Calculated properties

Cu2MoBr6 (space group R-3) (+2.4% biaxial (0001) strain at constant perpendicular cell length) was studied in r2SCAN+D3(BJ), where its lowest optical phonon frequency at Γ (imaginary shown as negative) equals 42.43 cm-1.